DFT results

formula	space group	system	theory	change of the net moment by a vacancy [μB]
Pb3Sc4O12	P-1, #2	neutral point defect V_O	DFT-r2SCAN	0.00
α-PbO2-type SnO2	Pbcn, #60	neutral point defect V_O	DFT-r2SCAN	0.00
Li3FeAl2O6	Pna21, #33	neutral point defect V_O	r2SCAN+U	0.00
Ba2ZrNbO6	R-3, #148	neutral point defect V_Zr	DFT-r2SCAN	0.00
Cd2GeAs4	Pnma	neutral Cd vacancy	DFT-r2SCAN	0.00
Ba2HfZrO6	Fm-3m, #225	neutral point defect V_O	DFT-HSE06	0.00
YIr3	R-3m, #166	neutral point defect V_Ir	DFT-r2SCAN	0.00
Li2Al2W3TeO16	P2, #3	neutral point defect V_O	DFT-r2SCAN	0.00